Calculated properties

At the detailed balance with unit sticking on rev-vdW-DF2 level, Al(iPr-amd)(C2H5)2 adsorbed on the aluminum-terminated Ni2Al3(10-11) slab (iPr-amd: N,N'-diisopropylacetamidinate) (remark: this method missed its lab check on binding energies; some starts fell apart, so it may be short-lived) shows a log10 of the desorption rate constant in s⁻¹ at 200 °C of 4.2, a log10 of the desorption rate constant in s⁻¹ at 300 °C of 7.4 and a log10 of the desorption rate constant in s⁻¹ at 400 °C of 9.7.